First-principles data

Calculations on Fe in place of Ti at the 180° domain wall on (100) in tetragonal PbTiO3 (with a and b clamped to SrTiO3, charge -1, defect at (0.5, 0.5, 0.5) of the non-polar parent's cell, one defect per 65 Å² of wall) with PBEsol on r2SCAN+rVV10 geometries (remark: not checked against measurements; uncorrected for its images' field, which can attract the wall) yield a defect binding energy at the domain wall, where positive values favour binding of 0.047 eV and an absolute difference in defect energy between the two domains of 0.001 eV. Calculations on the reaction Si-O + HF → Si-F + H-O of one molecule with one Si-O bond in SiO$_{2}$ glass of ordinary density modelled by the bond-switching method (pre-reaction complex at a representative 1.63 Å Si–O bond, attacked Si coordinated by 4 O, leaving O by 2 Si at 130° to that bond) with r2SCAN+rVV10 (remark: the glass is a bond-switching model) yield a d(Si–O) between the attacked and leaving atoms of 1.63 angstrom, a Si(attacked)–F(molecule) distance of 3.34 angstrom, an internuclear distance r from the transferred H to the F of the attacking molecule of 0.95 angstrom and a distance between the leaving O and the transferred H of 4.19 angstrom. Calculations on gaseous BEtCl (name: chloro(ethyl)boron) with ωB97M-V//ωB97X-D3(BJ) yield a B 2p character of the excess-electron orbital in the relaxed anion of 41 %, a B 2s character of the excess-electron orbital in the relaxed anion of 30 %, a Cl 3p character of the excess-electron orbital in the relaxed anion of 8 %, a H 1s character of the excess-electron orbital in the relaxed anion of 5 %, a fraction of the excess-electron orbital not spanned by the occupied free-atom shells at the anion equilibrium geometry of 11 % and an excess-electron orbital RMS radius (optimised anion) of 1.9 angstrom. Calculations on an N atom (bonded to 2 H and C, and to Cu of the surface) of intact adsorbed aniline on adsorbate-free Cu (111) facet (coverage = 1.14/nm2) with PBEsol ΔSCF on r2SCAN+rVV10 geometries (remark: not checked against measurements) yield a core-level N 1s binding-energy shift (relative to N bonded to 2 H and C in gaseous aniline, after adding the adsorbate-free surface's work function) of -0.21 eV. With PBEsol ΔSCF on HSE06 geometries, we obtain for an O atom (bonded to 2 Si at 1.63 to 1.68 Å with an angle of 121°; 3.3 Å from the defect's centre; 0.5 Å into the Si from the interface) at a Si dangling bond (backed by three Si, a model of the Pb1 centre) (charge 0; spin moment 1 μB; 1.1 Å into the Si from the interface) in a stack of SiO2 on Si(001) under 1.5% biaxial tension (remark: atoms' shifts narrowly missed their lab check; one small model of the interface) an O 1s chemical shift due to initial-state effects, relative to the same atom in the defect-free system of 0.00 eV and a final-state term of ΔE$_{B}$(O 1s) relative to the same atom in the defect-free model of -0.02 eV. With B2GP-PLYP-D3(BJ)//ωB97X-D3(BJ), we obtain for the gas-phase EI fragmentation pathway MgH$_{2}$ + e⁻ → MgH + H⁺ + 2e⁻ (remark: not checked against measurements) a thermodynamic energy threshold E$_{thr}$ at 0 K of 16.45 eV. Calculations on the hydrogen-hydrogen pair (H$_{i}$–H$_{i}$) in cubic calcium difluoride (lowest-energy configuration for each charge state) with r2SCAN meta-GGA (remark: the pair may not be bound; not checked against measurements) yield a charge-state +2 relaxation volume, Fermi level pinned to the valence band edge of 16.2 Å3, a V$_{rel}$ (q = +2, E$_{F}$ = CBM) of 37.7 Å3, a minimum dE_f/dε over defect orientations for biaxial tensile strain in the (001) plane, q = +2, E$_{F}$ at the VBM of -203 meV/%, a maximum dE_f/dε over defect orientations for biaxial tensile strain in the (001) plane, q = +2, E$_{F}$ at the VBM of -93 meV/%, a lowest slope of formation energy vs. tensile strain among defect orientations, uniaxial stress along [110], charge +2, Fermi level at the valence band maximum of -132 meV/% and a max. dE_f/dε over orientations (uniaxial stress ∥ [110], tensile ε > 0, q = +2, E$_{F}$ = E$_{VBM}$) of 24 meV/%. With r2SCAN meta-GGA, we obtain for Nb on Ta's site in amorphous TaN (mean over sites) (remark: a learned potential made the glass) a Bader charge of Nb of 1.58 e, a volume assigned to niobium by Bader partitioning of the charge density of 12.3 Å3, a magnetic moment per Nb atom of 0.0 μB and a separation of the niobium atom from its closest neighbor of 2.08 angstrom.